First-principles data

crystal & system & theory & remark & quadrupole coupling C_Q of ⁶⁷Zn [MHz] & field-gradient asymmetry η \\
\hline
InGaZnO₄ quenched into the amorphous state at 3 K ps⁻¹ & Zn atom (bonded to 4 O; 3.76 Å from the defect) at an O vacancy holding two H (charge +2; as one H on metal and a hydroxyl; the missing O was bonded to 1 In, 1 Ga and 2 Zn; nearest metals Ga at 1.9 Å, Zn at 2.1 Å, Zn at 2.5 Å, In at 2.6 Å and Ga at 3.5 Å) & DFT (r2SCAN) & such values missed their lab check; a learned potential made the glass; includes a lasting rearrangement of the glass & 28.0 & 0.53 \\